First-principles data

compound & symmetry & theory & remark & highest Γ-point phonon frequency [cm⁻¹] \\
\hline
Ca$_{3}$Cu$_{4}$Si$_{2}$ & C2/m, monoclinic & GGA-PBEsol & without LO-TO splitting & 330 \\
CoNi4 & I4/m & MACE-MPA-0 (machine-learned potential) & without LO-TO splitting & 254 \\
lanthanum scandate (LaScO$_{3}$) & P-6m2, hexagonal & MACE-MPA-0 (machine-learned potential) & without LO-TO splitting & 607 \\
TaRuCo & P6$_{3}$/mmc, hexagonal & GGA-PBEsol & without LO-TO splitting & 268 \\
Ga$_{2}$Ge$_{2}$O$_{7}$ & P2$_{1}$/c, monoclinic & MACE-MPA-0 (machine-learned potential) & without LO-TO splitting & 956 \\
Mg6Pt2Ag & P-3m1 & SevenNet-0 (machine-learned potential) & without LO-TO splitting & 277 \\
ZrPd5Zn4 & P4/mmm & GGA-PBEsol & without LO-TO splitting & 203 \\
Ag4CuAl3 & P2/m & GGA-PBEsol & without LO-TO splitting & 283 \\